Calculated properties

PtS2Se2Sn (space group C2/m), [001] axis strained uniaxially by +1.6% by r2SCAN+rVV10 => calculated band gap 0.47 eV
CsH6InLiRb (space group P3m1), +0.8% (0001) biaxial strain by GLLB-SC => calculated smallest direct gap 4.035 eV
MoIrPt8 (space group P4/m) by DFT (PBEsol) => volume 14.9 Å³/atom
strontium calcium gold antimonide (SrCaAuSb) (space group F-43m), [100] axis strained uniaxially by +0.75% by DFT (PBEsol) => energy relative to the unstrained cell 0.268 meV/atom, uniaxial stress, positive in tension 0.421 GPa
Al2AsIn2N3 (space group Pm) by hybrid DFT (HSE06) => calculated band gap 0.00 eV
Al-Mo compound AlMo5 (space group Cmmm) by DFT (r2SCAN) => density 9.070 g/cm³, mean distance to the nearest neighbour 2.678 Å, lattice constant a 4.424 Å, lattice constant b 9.409 Å, lattice constant c 4.457 Å, mean distance from the Al site to its 8 nearest neighbours 2.751 Å
Li2Tl2STe2Se (space group C2) by DFT (r2SCAN) => volume 29.6 Å³/atom
Mg4PbSeTe4 (space group I4/mmm), 4 GPa by DFT (PBEsol) (remark: doubtful) => static dielectric constant 26.3